With r²SCAN+rVV10, we obtain for the cesium samarium cadmium telluride CsSmCdTe<sub>3</sub> [Cmcm] a stiffness coefficient c<sub>44</sub> of 7.3 GPa, a stiffness coefficient c<sub>55</sub> of 17.6 GPa and a stiffness coefficient c<sub>66</sub> of 15.0 GPa. With r²SCAN+rVV10, we obtain for the calcium lanthanum antimonide Ca<sub>2</sub>LaSb<sub>2</sub> [P-3m1] a shortest Ca–Sb bond length of 3.07 Å and a shortest La–Sb bond length of 3.38 Å. With r2SCAN meta-GGA, we obtain for Sr<sub>6</sub>PtAu<sub>2</sub> intermetallic [P2<sub>1</sub>/c] a Bader volume averaged over Sr sites of 29.7 Å^3, a Bader volume averaged over Pt sites of 47.5 Å^3 and a Bader volume averaged over Au sites of 57.3 Å^3. Calculations on Tl<sub>2</sub>(SH)Br [P2<sub>1</sub>/m] with r²SCAN+rVV10 yield an effective mass of electrons of 0.32 m_0. Calculations on SrFeF5 [P21/c] with r²SCAN+U yield an E_above_hull of 0.0 meV per atom and a D<sub>calc</sub> of 4.22 g/cm³. Calculations on K2DyBiS4 [P2/m] with r²SCAN+rVV10 shifted to the HSE06 gap yield a long-wavelength limit of the optical refractive index n<sub>∞</sub> of 2.44, an ε<sub>inf</sub> of 5.95, a refractive index at 589 nm of 2.62, a long-wavelength birefringence of 0.194, a birefringence Δn at 589 nm of 0.256 and an Abbe number of 11. Calculations on C<sub>8</sub>H<sub>16</sub>Br<sub>2</sub>CuN<sub>8</sub>O<sub>2</sub> [P2<sub>1</sub>/c] with r²SCAN+rVV10 yield a theoretical energy gap of 1.33 eV. With r2SCAN meta-GGA, we obtain for WNi<sub>6</sub>Rh intermetallic [I4/mmm] a D(E<sub>F</sub>) of 1.01 per eV per atom.